Formula & Case & Functional & Remark & Result \\
\hline
loss of one H atom from adsorbed CH$_2$CH to the Ru(10-15) surface, leaving C$_2$H$_2$* and H* & - & harmonic transition-state theory on rev-vdW-DF2 & this method missed its lab check on barriers & log10 of the forward rate coefficient in s⁻¹ at 200 °C 10.0; log10 of the forward rate coefficient in s⁻¹ at 300 °C 10.5; log10 of the forward rate coefficient in s⁻¹ at 400 °C 10.9; log10(k$_{rev}$/s⁻¹) at 300 °C, per site at unit coverages 4.3 \\
Si$_2$H$_6$* dissociation to 2 SiH$_3$* on Mo(110) pre-covered with 8.9 Cl atoms/nm² & in-plane cell area 1.12 nm² & harmonic transition-state theory on RPBE//rev-vdW-DF2 & an adsorbed state may be short-lived; the layer rearranges into a higher form than its reference, and a lower one may exist; only an estimate, as no saddle converged; the reactant is unbound in this method, so this means little & log10 of the forward rate coefficient in s⁻¹ at 200 °C -16.2; log10 of the forward rate coefficient in s⁻¹ at 300 °C -11.6; log10 of the forward rate coefficient in s⁻¹ at 400 °C -8.4 \\